{"formula": "amorphous In-Ga-Zn oxide (In:Ga:Zn = 4:1:1)", "case": "O atom (bonded to 4 In; 3.61 Å from the defect) at interstitial H (charge -1; as a hydroxyl; nearest metals In at 2.5 Å, In at 2.7 Å, In at 2.8 Å, In at 3.2 Å and In at 3.3 Å)", "xc": "HSE06 on r2SCAN geometries", "remark": "such values missed their lab check; a learned potential made the glass; metals trap two of the electrons, and in HSE06 such forms are almost never as stable as charge +1; includes a lasting rearrangement of the glass; the sign means little, as η is near 1", "¹⁷O quadrupole coupling constant (C_Q) [MHz]": -2.54}
{"formula": "a-In–Ga–Zn–O with cation ratio In:Ga:Zn = 3:2:1", "case": "O atom (bonded to 4 In at 2.14 to 2.27 Å), no defects, quench #5", "xc": "r2SCAN meta-GGA", "remark": "such values missed their lab check; a learned potential made the glass", "¹⁷O quadrupole coupling constant (C_Q) [MHz]": -1.39, "electric field gradient asymmetry parameter": 0.82}
{"formula": "amorphous InGaZnO₄", "case": "O atom (bonded to 1 In, 2 Ga and 1 Zn; 3.58 Å from the defect) at an O vacancy (charge +2; the missing O was bonded to 2 Ga and 1 Zn; nearest metals Zn at 2.1 Å, Ga at 2.4 Å, Zn at 2.9 Å, Ga at 2.9 Å and In at 3.1 Å)", "xc": "r2SCAN meta-GGA", "remark": "such values missed their lab check; a learned potential made the glass", "¹⁷O quadrupole coupling constant (C_Q) [MHz]": -2.08, "electric field gradient asymmetry parameter": 0.40}
{"formula": "a-In–Ga–Zn–O with cation ratio In:Ga:Zn = 2:1:1", "case": "O atom (bonded to 1 In, 1 Ga and 1 Zn; 1.80 Å from the defect) at interstitial H (charge +1; as a hydroxyl; nearest metals Zn at 2.5 Å, In at 2.5 Å, Ga at 2.7 Å, In at 2.7 Å and In at 2.9 Å)", "xc": "HSE06 on r2SCAN geometries", "remark": "such values missed their lab check; a learned potential made the glass; includes a lasting rearrangement of the glass", "¹⁷O quadrupole coupling constant (C_Q) [MHz]": 4.82}
{"formula": "a-In–Ga–Zn–O with cation ratio In:Ga:Zn = 2:3:1", "case": "O atom (bonded to 1 In and 3 Ga; 3.41 Å from the defect) at an O vacancy (charge +2; the missing O was bonded to 1 In and 2 Ga; nearest metals Ga at 1.9 Å, Ga at 2.3 Å, In at 2.5 Å, In at 3.0 Å and Ga at 3.2 Å)", "xc": "LAK on r2SCAN geometries", "remark": "such values missed their lab check; a learned potential made the glass", "¹⁷O quadrupole coupling constant (C_Q) [MHz]": 3.67}
{"formula": "a-In–Ga–Zn–O with cation ratio In:Ga:Zn = 1:4:1", "case": "O atom (bonded to 3 Ga; to 2 Ga without the defect; 3.00 Å from the defect) at interstitial H (charge +1; as a hydroxyl; nearest metals Zn at 2.5 Å, Ga at 2.6 Å, In at 2.6 Å, Ga at 2.8 Å and Ga at 2.8 Å)", "xc": "r2SCAN meta-GGA", "remark": "such values missed their lab check; a learned potential made the glass; includes a lasting rearrangement of the glass", "¹⁷O quadrupole coupling constant (C_Q) [MHz]": 6.46, "electric field gradient asymmetry parameter": 0.20}
{"formula": "amorphous Ga2O3", "case": "O atom (bonded to 3 Ga; 2.85 Å from the defect) at interstitial H (charge -1; as H on metal; nearest metals Ga at 1.6 Å, Ga at 1.8 Å, Ga at 2.8 Å, Ga at 2.8 Å and Ga at 3.0 Å)", "xc": "HSE06 on r2SCAN geometries", "remark": "such values missed their lab check; a learned potential made the glass; usually not the lowest form at this charge; includes a lasting rearrangement of the glass", "¹⁷O quadrupole coupling constant (C_Q) [MHz]": 6.21}
{"formula": "amorphous GaZnO_x (Ga/Zn = 1/2)", "case": "O atom (bonded to 4 Zn; 3.95 Å from the defect) at interstitial H (charge +1; as a hydroxyl; nearest metals Zn at 2.4 Å, Zn at 2.4 Å, Zn at 2.4 Å, Ga at 2.6 Å and Zn at 2.8 Å)", "xc": "HSE06 on r2SCAN geometries", "remark": "such values missed their lab check; a learned potential made the glass; includes a lasting rearrangement of the glass", "¹⁷O quadrupole coupling constant (C_Q) [MHz]": 1.86}
{"formula": "amorphous In-Ga oxide (In:Ga = 1:2)", "case": "O atom (neighbours Ga at 1.84 Å (which has 4 O), In at 2.02 Å (4 O), In at 2.25 Å (4 O); 3.62 Å from the defect) at an O vacancy holding one H (charge -1; as H on metal; the missing O was bonded to 1 In and 2 Ga; nearest metals Ga at 1.6 Å, In at 1.7 Å, Ga at 2.1 Å, Ga at 3.2 Å and Ga at 3.8 Å)", "xc": "r2SCAN meta-GGA", "remark": "such values missed their lab check; a learned potential made the glass; metals trap two of the electrons, and in HSE06 such forms are almost never as stable as charge +1", "¹⁷O quadrupole coupling constant (C_Q) [MHz]": 6.04, "electric field gradient asymmetry parameter": 0.56}
{"formula": "amorphous GaZnO_x (Ga/Zn = 5/1)", "case": "O atom (bonded to 3 Ga; 3.33 Å from the defect) at interstitial H (charge +1; as a hydroxyl; nearest metals Ga at 2.3 Å, Zn at 2.4 Å, Zn at 2.8 Å, Ga at 3.0 Å and Ga at 3.3 Å)", "xc": "LAK on r2SCAN geometries", "remark": "such values missed their lab check; a learned potential made the glass", "¹⁷O quadrupole coupling constant (C_Q) [MHz]": 5.04}
{"formula": "amorphous Ga-Zn oxide (Ga:Zn = 1:1)", "case": "O atom (bonded to 3 Ga at 1.87 to 1.89 Å), defect-free, quenched sample 6", "xc": "HSE06 on r2SCAN geometries", "remark": "such values missed their lab check; a learned potential made the glass", "¹⁷O quadrupole coupling constant (C_Q) [MHz]": 5.52}
{"formula": "amorphous Ga-Zn oxide (Ga:Zn = 2:1)", "case": "O atom (bonded to 1 Ga and 2 Zn at 1.86 to 1.93 Å), defect-free, quenched sample 3", "xc": "HSE06 on r2SCAN geometries", "remark": "such values missed their lab check; a learned potential made the glass", "¹⁷O quadrupole coupling constant (C_Q) [MHz]": 4.34}
{"formula": "amorphous In-Ga oxide (In:Ga = 1:5)", "case": "O atom (bonded to 3 Ga; 2.96 Å from the defect) at an O vacancy (charge +2; the missing O was bonded to 1 In and 2 Ga; nearest metals Ga at 2.2 Å, Ga at 2.4 Å, Ga at 2.8 Å, Ga at 2.8 Å and In at 2.9 Å)", "xc": "LAK on r2SCAN geometries", "remark": "such values missed their lab check; a learned potential made the glass", "¹⁷O quadrupole coupling constant (C_Q) [MHz]": 3.97}
{"formula": "amorphous GaZnO_x (Ga/Zn = 1/5)", "case": "O atom (bonded to 1 Ga and 3 Zn; 2.88 Å from the defect) at an O vacancy holding two H (charge 0; as two H on metals; the missing O was bonded to 1 Ga and 3 Zn; nearest metals Ga at 1.8 Å, Zn at 2.0 Å, Zn at 2.7 Å, Zn at 2.8 Å and Zn at 3.1 Å)", "xc": "LAK on r2SCAN geometries", "remark": "such values missed their lab check; a learned potential made the glass", "¹⁷O quadrupole coupling constant (C_Q) [MHz]": -1.51}
{"formula": "a-In–Ga–Zn–O with cation ratio In:Ga:Zn = 1:3:2", "case": "O atom (bonded to 2 Ga and 1 Zn; 2.97 Å from the defect) at interstitial H (charge -1; as a hydroxyl; nearest metals Ga at 2.4 Å, Ga at 2.7 Å, Ga at 2.7 Å, Zn at 2.7 Å and Zn at 2.7 Å)", "xc": "LAK on r2SCAN geometries", "remark": "such values missed their lab check; a learned potential made the glass; metals trap two of the electrons, and in HSE06 such forms are almost never as stable as charge +1; includes a lasting rearrangement of the glass", "¹⁷O quadrupole coupling constant (C_Q) [MHz]": 5.05}
{"formula": "a-In–Ga–Zn–O with cation ratio In:Ga:Zn = 5:1:6", "case": "O atom (bonded to 2 In and 2 Zn; 3.53 Å from the defect) at interstitial H (charge +1; as a hydroxyl; nearest metals Zn at 2.4 Å, Ga at 2.6 Å, Zn at 2.6 Å, Zn at 2.7 Å and In at 2.8 Å)", "xc": "r2SCAN meta-GGA", "remark": "such values missed their lab check; a learned potential made the glass", "¹⁷O quadrupole coupling constant (C_Q) [MHz]": -1.99, "electric field gradient asymmetry parameter": 0.14}
{"formula": "a-In–Ga–Zn–O with cation ratio In:Ga:Zn = 2:1:2", "case": "O atom (bonded to 1 In, 1 Ga and 2 Zn; 3.02 Å from the defect) at an O vacancy (charge 0; the missing O was bonded to 2 In and 1 Ga; nearest metals In at 1.5 Å, In at 2.0 Å, Ga at 2.1 Å, Ga at 3.2 Å and Zn at 3.4 Å)", "xc": "r2SCAN meta-GGA", "remark": "such values missed their lab check; a learned potential made the glass", "¹⁷O quadrupole coupling constant (C_Q) [MHz]": 1.65, "electric field gradient asymmetry parameter": 0.62}
{"formula": "amorphous InGaO_x (In/Ga = 2/1)", "case": "O atom (bonded to 2 In and 1 Ga; 3.58 Å from the defect) at an O vacancy (charge +2; the missing O was bonded to 3 In; nearest metals In at 2.3 Å, In at 2.6 Å, Ga at 2.9 Å, In at 3.3 Å and Ga at 3.4 Å)", "xc": "r2SCAN meta-GGA", "remark": "such values missed their lab check; a learned potential made the glass", "¹⁷O quadrupole coupling constant (C_Q) [MHz]": 5.09, "electric field gradient asymmetry parameter": 0.28}
{"formula": "a-In–Ga–Zn–O with cation ratio In:Ga:Zn = 3:1:1", "case": "O atom (bonded to 3 In and 1 Zn; 3.03 Å from the defect) at an O vacancy (charge 0; the missing O was bonded to 4 In; nearest metals In at 1.9 Å, In at 2.3 Å, In at 2.6 Å, In at 2.6 Å and In at 2.8 Å)", "xc": "HSE06 on r2SCAN geometries", "remark": "such values missed their lab check; a learned potential made the glass; it may ionize in a larger cell", "¹⁷O quadrupole coupling constant (C_Q) [MHz]": -1.27}
{"formula": "amorphous InZnO_x (In/Zn = 1/1)", "case": "O atom (bonded to 2 In and 2 Zn; 3.44 Å from the defect) at an O vacancy with one H 4.1 Å away (charge -1; as H on metal; the missing O was bonded to 2 In and 2 Zn; the metals nearest to the vacant site are Zn at 1.6 Å, In at 1.8 Å, In at 2.5 Å, In at 3.1 Å and Zn at 3.3 Å)", "xc": "HSE06 on r2SCAN geometries", "remark": "such values missed their lab check; a learned potential made the glass; metals trap two of the electrons, and in HSE06 such forms are almost never as stable as charge +1; the sign means little, as η is near 1", "¹⁷O quadrupole coupling constant (C_Q) [MHz]": 2.96}
{"formula": "a-In–Ga–Zn–O with cation ratio In:Ga:Zn = 2:1:3", "case": "O atom (bonded to 2 In, 1 Ga and 1 Zn; 3.13 Å from the defect) at an O vacancy holding one H (charge -1; as H on metal; the missing O was bonded to 1 In, 1 Ga and 1 Zn; nearest metals Zn at 1.7 Å, Ga at 1.7 Å, In at 2.3 Å, In at 2.8 Å and Zn at 3.2 Å)", "xc": "LAK on r2SCAN geometries", "remark": "such values missed their lab check; a learned potential made the glass; it may ionize in a larger cell; metals trap two of the electrons, and in HSE06 such forms are almost never as stable as charge +1", "¹⁷O quadrupole coupling constant (C_Q) [MHz]": -1.54}
{"formula": "amorphous In-Ga oxide (In:Ga = 1:1)", "case": "O atom (bonded to 2 In and 2 Ga; 2.67 Å from the defect) at an O vacancy holding two H (charge 0; as two H on metals; the missing O was bonded to 3 Ga; nearest metals Ga at 1.6 Å, Ga at 2.1 Å, Ga at 2.4 Å, In at 3.3 Å and Ga at 3.4 Å)", "xc": "HSE06 on r2SCAN geometries", "remark": "such values missed their lab check; a learned potential made the glass; includes a lasting rearrangement of the glass", "¹⁷O quadrupole coupling constant (C_Q) [MHz]": 2.98}
{"formula": "a-In–Ga–Zn–O with cation ratio In:Ga:Zn = 1:2:1", "case": "O atom (bonded to 1 In, 2 Ga and 1 Zn; 2.87 Å from the defect) at interstitial H (charge -1; as a hydroxyl; nearest metals Zn at 2.3 Å, Ga at 2.6 Å, In at 2.7 Å, In at 2.7 Å and In at 2.8 Å)", "xc": "LAK on r2SCAN geometries", "remark": "such values missed their lab check; a learned potential made the glass; metals trap two of the electrons, and in HSE06 such forms are almost never as stable as charge +1; includes a lasting rearrangement of the glass", "¹⁷O quadrupole coupling constant (C_Q) [MHz]": 2.78}
{"formula": "amorphous InZnO_x (In/Zn = 2/1)", "case": "O atom (bonded to 3 In and 1 Zn; 2.73 Å from the defect) at an O vacancy with one H 3.8 Å away (charge -1; as H on metal; the missing O was bonded to 3 In and 1 Zn; the metals nearest to the vacant site are Zn at 1.8 Å, In at 1.8 Å, In at 2.2 Å, Zn at 2.9 Å and In at 3.2 Å)", "xc": "HSE06 on r2SCAN geometries", "remark": "such values missed their lab check; a learned potential made the glass; it may ionize in a larger cell; metals trap two of the electrons, and in HSE06 such forms are almost never as stable as charge +1", "¹⁷O quadrupole coupling constant (C_Q) [MHz]": -2.30}